Calculations on a strontium-for-lanthanum substitution adjacent to a strontium-for-lanthanum substitution in rhombohedral perovskite lanthanum aluminate (lowest-energy structure taken separately for each charge) with DD-r2SCAN (remark: rough, as the host's stress is far from linear; the pair may not be bound; depends on the cell's size; not checked against measurements) yield a dε(0/-2)/dP, referenced to the VBM of -14 meV/GPa and a pressure derivative of the (0/-2) level depth below the conduction-band minimum of 5 meV/GPa.